orthorhombic Al10Cu2Ir3Pt (Amm2, No. 38)
functional: r2SCAN
density of states within about 0.4 eV of the Fermi energy: 0.266 states/eV per atom

MnFe4Co15 (P4/mmm)
functional: r2SCAN
density of states within about 0.4 eV of the Fermi energy: 0.732 states/eV per atom
spin polarization near EF: -63.63 %
largest local magnetic moment (spin contribution): 3.463 μ_B

monoclinic Al6NiTi (C2, No. 5), uniaxial [100] strain of -0.8%
functional: HSEsol
density of states within about 0.4 eV of the Fermi energy: 0.287 states/eV per atom
strain energy: 0.469 meV/atom
axial stress under uniaxial loading (tensile positive): -1.351 GPa

rhombohedral C4Nb2TaW (R3m, No. 160), ordering with R3m symmetry, 10% of pairs unlike
functional: PBEsol
density of states within about 0.4 eV of the Fermi energy: 0.381 states/eV per atom